Simulation summary

When HNMe2 adsorbed on fluorinated α-Al2O3(1-102), with 8.2 terminal F and 8.2 bridging F per nm² (undissociated, 0.82 molecules/nm²) is calculated with rev-vdW-DF2//r²SCAN+rVV10 (remark: not checked against measurements; the surface is metastable, as it has a lower form; a bond of the surface opens), the ΔE$_{ads}$ (negative means binding) is -2.08 eV. When CH3CH2I adsorbed on Ru(0001) precovered with 1.3 PhEt per nm² (1.59 nm² cell, PhEt: ethylbenzene) is calculated with r²SCAN+rVV10//rev-vdW-DF2 (remark: the same calculation in rev-vdW-DF2 missed its lab check on clean surfaces), the binding energy to the surface (negative if bound) is -1.41 eV. We ran r²SCAN+rVV10//rev-vdW-DF2 on SiH3Cl adsorbed on Si-terminated C54-TiSi2(111) precovered with 3.9 (Cp) per nm² (surface cell area 1.82 nm²) (remark: the same calculation in rev-vdW-DF2 missed its lab check on clean surfaces; the layer has a lower arrangement that the search missed) and found that its binding energy to the surface (negative if bound) is -0.42 eV. When SiHCl$_3$* on Ni/Si-terminated NiSi(111) bearing 1.9 pre-adsorbed 1-dimethylamino-2-propoxide (dmap) ligands per nm² (1.54 nm² cell, dmap: 1-dimethylamino-2-propoxide) is calculated with optB88-vdW//rev-vdW-DF2 (remark: the same calculation in rev-vdW-DF2 missed its lab check on clean surfaces; the layer has a lower arrangement that the search missed), the binding energy to the surface (negative if bound) is -0.54 eV.